Simulation summary

HSE06 hybrid DFT gives the Ga_Al–C_Al complex in alpha-Al₂O₃ (space group R3̄c) (charge 0, spin 1/2, about C1 symmetry, nucleus: Al with 6 O at 1.75 to 2.17 Å, 3.15 Å from the atom with the most spin, mean of 2 alike) (remark: this charge is never the stable one; the isotropic part lacks core polarization) an isotropic ²⁷Al hyperfine coupling a of 14.2 MHz and an axial ²⁷Al hyperfine coupling b (A∥ = a + 2b) of 1.39 MHz.
DD-PBE0 on HSE06 geometries gives Na_Al in w-AlN (charge +2, spin 1, about C3v symmetry, nucleus: Al with 4 N at 1.89 Å, 6.08 Å from the atom with the most spin) (remark: the ground state is unsure; may be spin-contaminated; the isotropic part lacks core polarization) an isotropic ²⁷Al hyperfine coupling a of -5.01 MHz and an axial ²⁷Al hyperfine coupling b (A∥ = a + 2b) of -0.13 MHz.